When thermal ALD of Rh on Rh(111) from Rh(EtCp)(CO)2, then O2, then NH3 (doses: 10 Pa for 2 s then 100 Pa for 10 s then 100 Pa for 10 s, with 5 s purges) is calculated with a mean-field microkinetic model on RPBE//rev-vdW-DF2 (worse than guessing on published processes) (remark: this model missed its lab check; the model has no sink for the precursor's carbon, so any that stays limits growth; unlimited, CVD-like growth from an endless supply of gas, with solid C favoured), the net Rh growth per cycle (200 °C) is 460 atoms/nm² and the net Rh growth per cycle (300 °C) is 1500 atoms/nm².